- BaMoRuP$_2$ in I$\bar{4}$m2, no. 119: r2SCAN meta-GGA 3p orbital population per P atom (occupied states) 3.8, centre of gravity of the occupied P 3p states with respect to the Fermi energy -3.93 eV
- BaSrBiSbO$_6$ in R3, no. 146: r2SCAN meta-GGA 5p orbital population per Ba atom (occupied states) 5.9, occupied Ba 5p band center relative to the valence band maximum -11.37 eV, 6s orbital population per Bi atom (occupied states) 1.8, occupied Bi 6s band center relative to the valence band maximum -8.15 eV, 6p orbital population per Bi atom (occupied states) 1.3, occupied Bi 6p band center relative to the valence band maximum -4.49 eV
- MgSn$_3$Te$_4$ in P4/mmm, no. 123: r²SCAN+rVV10 5s orbital population per Sn atom (occupied states) 1.9, centre of gravity of the occupied Sn 5s states with respect to the Fermi energy -6.72 eV, 5p orbital population per Sn atom (occupied states) 2.0, 5s orbital population per Te atom (occupied states) 1.8, centre of gravity of the occupied Te 5s states with respect to the Fermi energy -11.92 eV, 5p orbital population per Te atom (occupied states) 4.5
- Ti$_4$Nb$_2$Zn$_3$C$_3$ in C2/c, no. 15: r2SCAN meta-GGA 2p orbital population per C atom (occupied states) 3.3, centre of gravity of the occupied C 2p states with respect to the Fermi energy -3.88 eV